With PBEsol on HSE06 geometries, we obtain for Si on Zr's site next to Si on Zr's site in monoclinic ZrO2 in P21/c (charge -1, spin 1/2, about C1 symmetry, nucleus: Zr with 7 O at 2.07 to 2.26 Å, 3.37 Å from the atom with the most spin) (remark: hardly checked against measurements for such a metal; this charge is never the stable one; the orbital term is left out, and may be large; the isotropic part lacks core polarization) a ⁹¹Zr anisotropic hyperfine coupling constant b (A∥ = a + 2b) of -4.98 MHz.